First-principles data

Calculations on osmium (0001) held at 90 °C under a pressure of 10000 Pa with VASP (RPBE) yield a lowest exchange energy with the second layer of 0.00 eV, a barrier of O + H of 1.48 eV, a barrier of OH + H of 0.95 eV and a log10 of the cleaning time in seconds of 6.52.
Calculations on Ru(0001) with a surface layer of Pt₃Ge (T = 250 °C, strain = −1.5%) with VASP (RPBE) yield a lowest exchange energy with the second layer of 0.94 eV, a M-CO stretch of atop CO of 451 cm⁻¹, a C-O stretch of atop CO of 2076 cm⁻¹, a desorption temperature of 228 K and a CO coverage of 0.00 ML.
With RPBE, we obtain for Rh₃Pt/Ru(0001) under −2% strain at 200 °C and 10000 Pa a lowest exchange energy with the second layer of 0.45 eV, a barrier of O + H of 1.05 eV and a barrier of OH + H of 0.67 eV.
With our DFT code (PBE), we obtain for the Pt overlayer on Os(0001) at a temperature of 300 °C and a pressure of 100 Pa a lowest exchange energy with the second layer of 0.94 eV, a barrier of O + H of 0.79 eV and a barrier of OH + H of 0.36 eV.
With our DFT code (PBE), we obtain for Au₃In/Ag(111) at 250 °C and 1 Pa a lowest exchange energy with the second layer of 0.06 eV, a barrier of O + H of 0.41 eV and a barrier of OH + H of 1.35 eV.
With our DFT code (PBE), we obtain for Ir₃Au/Ru(0001) under −1% strain at 170 °C and 10000 Pa a lowest exchange energy with the second layer of 0.07 eV, a barrier of O + H of 1.17 eV and a log10 of the cleaning time in seconds of -0.50.